Simulation summary

K2BeO2 (I4/mmm) by SCAN → atomic volume 18.0 A^3/atom